{"compound": "clean (100) facet of the cubic polymorph of TaN (distorted structure)", "system": "C atom (bonded to 2 F and C, and to Ta of the surface; C-F 1.38 to 1.42 Å, C-C 1.53 Å, C-surface Ta 2.27 Å) of intact adsorbed hexafluorobutadiene, surface coverage 0.65 nm⁻²", "method": "r2SCAN+rVV10", "remark": "the thin slab distorts; the surface is metastable, as it has a lower form; at best metastable, as a reacted form is lower", "height above the topmost non-hydrogen atom of the adsorbate-free surface [angstrom]": 1.6}